DFT results

- MgO (space group Fm-3m, cubic), vacancy-Ga pair (V_O–Ga_Mg): HSE06 hybrid DFT total magnetisation (charge state +3) 0 μB, total magnetisation (charge state +2) 1 μB, total magnetisation (charge state +1) 0 μB, total magnetisation (charge state 0) 1 μB, total magnetisation (charge state -1) 0 μB